When a free-standing (112) film of 8 cation layers cut from tetragonal (P42/nmc) Hf0.5Zr0.5O2 (indexed on a 3.6 × 3.6 × 5.2 Å cell, Hf and Zr in alternate planes, with 1 NH3 taken up on each face per 37 Å² cell) is calculated with LDA on r²SCAN+rVV10 geometries (remark: not checked against measurements), the bulk energy of the parent phase with respect to monoclinic P21/c bulk is 84.7 meV per cation. We ran r²SCAN+rVV10 on a vacuum-separated HfO2 (101) slab containing 8 cation planes and constructed from the non-centrosymmetric orthorhombic structure (space group Pca2_1) (polar axis c, with 1 × (O replaced by 2 Cl) on each face per 36 Å² cell) (remark: not checked against measurements) and found that its bulk energy of the parent phase with respect to monoclinic P21/c bulk is 44.8 meV per cation. We ran LDA on r²SCAN+rVV10 geometries on a free-standing (111) film of 5 cation layers cut from cubic (Fm-3m) ZrO2 (with 2 × (O replaced by NH) on each face per 45 Å² cell) (remark: not checked against measurements) and found that its bulk energy of the parent phase with respect to monoclinic P21/c bulk is 94.9 meV per cation.